DFT results

Formula & Space group & System & Theory & Remark & Result \\
\hline
reaction VO(OH)(g) → V(OH)(g) + O(g) & - & - & PBE0-D3(BJ)//ωB97X-D3(BJ) & not checked against measurements & BDE at 0 K 6.14 eV \\
the gas-phase dissociative electron attachment e⁻ + ZnMe(SiH3) → Zn(SiH3) + CH3⁻ & - & - & PBE0-D3(BJ)//ωB97X-D3(BJ) & not checked against measurements & thermodynamic threshold (T = 0 K) 2.98 eV \\
reaction Ir(EtCp)(chd)* + O* → Ir(chd)* + cyclo[C(CH2CH3)(O)CHCHCHCH]* on Ir(111) & - & chd: 1,3-cyclohexadiene & r2SCAN+rVV10//rev-vdW-DF2 & the same calculation in rev-vdW-DF2 missed its lab check; the path may rise further; only an estimate, as no saddle converged & E_a relative to separately adsorbed reactants 1.06 eV \\
LaF3(0001) & - & reaction LaCl2* + F* → La vacancy + LaFCl2(g) at a top La atom (originally bonded to 9 F), simulation cell with a 1.33 nm² cross-section parallel to the surface & r2SCAN+rVV10 & not checked against measurements & desorption energy of the volatile etch product 6.64 eV \\
BeZrSi & P63/mmc & relaxed using the r2SCAN functional & HSE06 & - & specific Sharvin conductance, (0001) plane 0.172 ×10¹⁵ S/m²; specific Sharvin conductance, (10-10) plane 0.165 ×10¹⁵ S/m²; specific Sharvin conductance, (11-20) plane 0.163 ×10¹⁵ S/m²; specific Sharvin conductance, (10-11) plane 0.167 ×10¹⁵ S/m² \\
1T-HfS2 & P-3m1 & interstitial Na & HSE06 + a hydrogenic model with r2SCAN's band mass & a lower state may be missing; this method missed its lab check & (+/0) charge transition level above the VBM 1.81 eV; (+/0) charge transition level below the CBM 0.02 eV \\
amorphous SiO2 with 4.1 OH per nm² & - & band of the symmetric C-H stretch of CH3 bonded to Si (2 modes per cell) at the reacting site after the step O-H* + SiMe3Cl → O-SiMe2Cl* + CH4, 1.5 nm² cell & PBEsol & not checked against measurements; one small patch, and a learned potential made the glass; the product may have lower forms & out-of-plane IR intensity per cell 0.2 km/mol \\
free-standing Hf0.5Zr0.5O2 slab (parent phase: monoclinic P21/c, orientation: (-111), cation layers: 5) & - & alternating Hf and Zr planes, 4 O per surface per 44 Å² cell replaced by 2 F each & LDA on r2SCAN+rVV10 geometries & not checked against measurements & surface energy γ (mean of both faces, relative to the crystal and free HF and H2O at 0 K) -1.14 J/m²; total energy referenced to the monoclinic (P21/c) bulk crystal and isolated HF and H2O at T = 0 K -314.1 meV per cation; surface reaction energy for HF on the bare film, per O swapped for 2 F with H2O eliminated (negative if downhill) -1.706 eV; size of the vacuum-level shift from one face to the other 0.04 eV \\
non-crystalline In–Ga–Zn oxide with [In]:[Ga]:[Zn] = 2:1:3 & - & O atom (bonded to 1 In, 1 Ga and 2 Zn at 1.85 to 2.22 Å), defect-free, melt-quenched sample 2 & HSE06 on r2SCAN geometries & such values missed their lab check; a learned potential made the glass & nuclear quadrupole coupling constant C_Q of ¹⁷O 2.35 MHz \\
gas-phase ion-pair formation e⁻ + SnCl4(thf) → SnCl3(thf)⁺ + Cl⁻ + e⁻ & - & thf: tetrahydrofuran & r2SCAN-D4//ωB97X-D3(BJ) & not checked against measurements & thermodynamic threshold (T = 0 K) 6.64 eV \\
bare, unpassivated (-111) surface of the monoclinic polymorph of HfO2 & - & N atom (in C2H6N; bonded to 2 C, and to Hf of the surface) of reacted SiMe2(NMe2)2 (split into C4H12NSi (on Hf and O) and C2H6N (on Hf)), adsorbed at a surface density of 0.76 × 10¹⁴ per cm² & r2SCAN ΔSCF on r2SCAN+rVV10 geometries & its lab check passed, but had no case like this; other products may be lower & N 1s core ionization energy (relative to the vacuum level of the surface with no adsorbate, calibrated using one experimental peak) 402.38 eV \\
non-crystalline In–Ga–Zn oxide with [In]:[Ga]:[Zn] = 1:3:6 & - & O atom (neighbours Zn at 1.92 Å (which has 4 O), Zn at 1.98 Å (4 O), In at 2.03 Å (5 O)), defect-free melt-quenched model 4, after rearrangement to a lower-energy configuration, 1 eV broadening, energies calibrated against the measured peak of ZnO & r2SCAN with a full core hole & such values missed their lab check; a learned potential made the glass & onset energy of the oxygen K-edge NEXAFS spectrum at the 0.25 Mb level 531.35 eV; normalized first moment of the O K-edge XAS spectrum over 528–548 eV 538.49 eV; O K-edge XANES peak energy (peak 1 of 4) 533.1 eV; energy position of oxygen K-edge XANES peak 2 of 4 536.7 eV; O K-edge XANES peak position (peak 3 of 4) 542.6 eV; 4th peak energy in O K-XANES (of 4 peaks) 546.7 eV \\
amorphous InGaZnO4 (cooled at 3 K/ps) & - & O atom (bonded to 2 In and 2 Zn at 1.98 to 2.16 Å), defect-free, quenched sample 8 & r2SCAN with semicore states & such values missed their lab check; a learned potential made the glass & nuclear quadrupole coupling constant C_Q of ¹⁷O -2.56 MHz \\
gaseous Si(NMe2)2(OiPr) & - & name: bis(dimethylamido)(isopropoxo)silicon & r2SCAN-D4//ωB97X-D3(BJ) & not checked against measurements & vertical ionization energy 6.64 eV; adiabatic IP 5.29 eV; vertical electron affinity 0.19 eV; EA_ad 1.01 eV; vertical photodetachment energy of the anion 1.61 eV \\
clean NiAl(110) surface & - & surface Al atom (bonded to 6 Ni and 4 Al, and to N and Si of the adsorbate; level with the adsorbate-free surface's top heavy atom) beside reacted trisilylamine (split into H7NSi3 (on Al and Ni) and 2 × H (on Ni)), adsorbed at a surface density of 1.08 × 10¹⁴ per cm² & PBEsol ΔSCF on r2SCAN+rVV10 geometries & its lab check passed, but had no case like this; its calibration, in a metal, may not carry over; other products may be lower & binding energy of the Al 2p3/2 photoemission line (zero at the Fermi level, calibrated using one measured line) 73.03 eV \\
β-Si3N4 & P63/m & Au on Si's site, net spin 0 μB at charge -1 and 1 μB at charge -2, in a metastable form at charge -2 & DD-r2SCAN & the spin is unsure; a lower electronic state was found; such barriers missed their lab check, and real ones can be far lower & E_b,p (classical, CC diagram, q = -2 before capture) 2.50 eV; E_b (Marcus), hole capture, q = -2 1.11 eV \\